Computed values

With HSE06 on r2SCAN geometries, we obtain for an O atom (bonded to 2 In and 1 Ga at 1.85 to 2.17 Å) in amorphous In-Ga-Zn oxide (In:Ga:Zn = 1:4:1) (defect-free, quenched sample 1) (remark: such values missed their lab check; a learned potential made the glass) a C_Q (e²qQ/h) of ¹⁷O of 6.11 MHz.
With PBEsol on r2SCAN geometries, we obtain for substitutional tungsten on an palladium site in a-Pd80Si20 (mean over sites) (remark: not checked against measurements; a learned potential made the glass) a substitution energy relative to bulk W and bulk Pd of 1.43 eV.
Calculations on the reaction SiI* + H* → HI* + Si* on Ni-terminated δ-Ni2Si(100) (axes b < a < c) with rev-vdW-DF2 (remark: not checked against measurements; a bond is so stretched that an adsorbate may be little more than its pieces; the surface itself rearranges) yield a ΔrE for separately adsorbed species of 0.97 eV.
With HSE06, we obtain for substitutional Ni on the Mg site in rock-salt magnesium monoxide (remark: less sure for a partly filled d or f shell; the host's gap may be too narrow; this method missed its lab check) a (2+/+) charge transition level above the VBM of 0.57 eV, a (2+/+) charge transition level below the CBM of 5.96 eV, a (+/0) charge transition level above the VBM of 1.00 eV, a (+/0) charge transition level below the CBM of 5.53 eV, a (0/−) charge transition level above the VBM of 5.49 eV and a (0/−) charge transition level below the CBM of 1.05 eV.
Calculations on a surface Zn atom (bonded to 4 O; 2.5 Å below the adsorbate-free surface's top heavy atom) beside the adsorbed product of the step O-H* + AlMe3 → O-AlMe2* + CH4 on amorphous InGaZnO4 surface at a coverage of 6.9 OH per nm² (coverage 0.86 per nm²) with HSE06 ΔSCF on r2SCAN+rVV10 geometries (remark: its lab check passed, but had no case like this; one small patch, and a learned potential made the glass; the surface is metastable, as it has a lower form; its calibration, in a metal, may not carry over; the product may have lower forms) yield a Zn 2p3/2 binding energy (referenced to the vacuum level of the adsorbate-free surface, calibrated to one measured line) of 1026.14 eV.
Calculations on substitutional Cd on the Al site in alpha-aluminum(III) oxide (space group R-3c) (in its lowest form at each charge) with HSEsol (remark: not checked against measurements) yield a relaxation volume (charge state -1, electron reservoir at the VBM) of 11.8 Å^3, a relaxation volume at charge -1, Fermi level at the bottom of the conduction band of 3.8 Å^3, a biaxial strain coefficient of the formation energy ((001) plane, tensile strain positive) in charge state -1, Fermi energy at the valence-band maximum of -445 meV/% and a strain coefficient of the formation energy for uniaxial stress along [100], tension positive, charge state q = -1, EF = VBM of -157 meV/%.
With CCSD(T)//ωB97X-D3(BJ), we obtain for the gas-phase DEA reaction ZrClI + e⁻ → ZrCl + I⁻ (remark: not checked against measurements; a ground state's spin is unsure) a thermochemical onset at 0 K of 1.03 eV.
With harmonic transition-state theory on r2SCAN+rVV10//rev-vdW-DF2, we obtain for the reaction OSiO* → SiO* + O* on Al-terminated Al3Ti(110) (remark: the same calculation in rev-vdW-DF2 missed its lab check on barriers) a log10(k_rev/s⁻¹) at 300 °C, per site at unit coverages of 8.7.